Computed values

amorphous InGaZnO4 of low density (4.75 g/cm³), O atom (bonded to 2 Ga and 1 Zn at 1.83 to 2.03 Å), defect-free, quenched sample 2 by r2SCAN (remark: such values missed their lab check; a learned potential made the glass) → C_Q(¹⁷O) 5.42 MHz, quadrupolar asymmetry 0.58